## Cu(CF3C(O)CC(CF3)O)(cod) adsorbed on Al-terminated θ-CuAl2(001), cod: 1,5-cyclooctadiene
rev-vdW-DF2 results
remark: some starts fell apart, so it may be short-lived
Cu-O bond length within the adsorbate: 2.14 Å
longest O-C bond length within the adsorbate: 1.51 Å
longest C-F bond length within the adsorbate: 1.38 Å